We ran r2SCAN meta-GGA on an O atom (bonded to 2 In and 2 Zn; 3.53 Å from the defect) at interstitial H (charge -1; as a hydroxyl; nearest metals Ga at 2.5 Å, In at 2.7 Å, In at 2.9 Å, In at 2.9 Å and Zn at 3.0 Å) in amorphous InGaZnO<sub>4</sub> (a-InGaZnO<sub>4</sub>) (remark: such values missed their lab check; a learned potential made the glass; it may ionize in a larger cell; metals trap two of the electrons, and in HSE06 such forms are almost never as stable as charge +1; includes a lasting rearrangement of the glass) and found that its ¹⁷O quadrupolar coupling constant C_Q is 1.88 MHz and its asymmetry parameter η of the electric field gradient tensor is 0.79.